## Ag3TeS3I (No. 160)
r2SCAN+rVV10 results
net magnetization: 0.00 Bohr magnetons per atom

## SnPm3Se2 (No. 71)
r2SCAN+rVV10 results
remark: 4f moments left out
net magnetization: 0.00 Bohr magnetons per atom

## LaInSb2 (I41/amd)
r2SCAN meta-GGA results
net magnetization: 0.00 Bohr magnetons per atom

## SnCu2CaSe4 (No. 23)
r2SCAN meta-GGA results
net magnetization: 0.00 Bohr magnetons per atom

## PdBa2Te (No. 166)
HSE06 hybrid DFT results
net magnetization: 0.00 Bohr magnetons per atom

## MgRbSF (No. 156)
r2SCAN meta-GGA results
net magnetization: 0.00 Bohr magnetons per atom

## PtMgAs (No. 216)
DFT (PBEsol) results
net magnetization: 0.00 Bohr magnetons per atom

## HfTa2Mo2Re (P4/mmm)
DFT (PBE) results
net magnetization: 0.00 Bohr magnetons per atom

## ReScGe2 (No. 55)
r2SCAN meta-GGA results
net magnetization: 0.00 Bohr magnetons per atom

## Ga3Ni2Li (No. 164)
r2SCAN meta-GGA results
net magnetization: 0.00 Bohr magnetons per atom

## Nb6InSe2S6 (No. 147)
r2SCAN+rVV10 results
net magnetization: 0.00 Bohr magnetons per atom

## RbPS2 (No. 74)
HSE06+D3 results
net magnetization: 0.00 Bohr magnetons per atom

## BiSI (P4/mmm)
r2SCAN+D4 results
net magnetization: 0.00 Bohr magnetons per atom

## SeO2 (Pbcm)
r2SCAN+rVV10 results
net magnetization: 0.00 Bohr magnetons per atom

## Al2MgLi (No. 216)
r2SCAN meta-GGA results
net magnetization: 0.00 Bohr magnetons per atom

## CsHI2 (No. 140)
rev-vdW-DF2 results
net magnetization: 0.00 Bohr magnetons per atom

## Be2CuTlTe4 (No. 121)
r2SCAN meta-GGA results
net magnetization: 0.00 Bohr magnetons per atom

## lithium metaborate (LiBO2) (No. 5)
r2SCAN meta-GGA results
net magnetization: 0.00 Bohr magnetons per atom

## RhLiO3 (No. 161)
r2SCAN meta-GGA results
net magnetization: 0.40 Bohr magnetons per atom

## Tc2Y (No. 194)
r2SCAN meta-GGA results
net magnetization: 0.00 Bohr magnetons per atom

## Tl5S2I (P4/mbm)
r2SCAN+rVV10 results
net magnetization: 0.00 Bohr magnetons per atom

## Li2La2Ge3 (Cmcm)
r2SCAN+rVV10 results
net magnetization: 0.00 Bohr magnetons per atom

## NbCsB2O6 (No. 31)
r2SCAN meta-GGA results
net magnetization: 0.00 Bohr magnetons per atom

## Ta5Ge3 (No. 140)
r2SCAN meta-GGA results
net magnetization: 0.00 Bohr magnetons per atom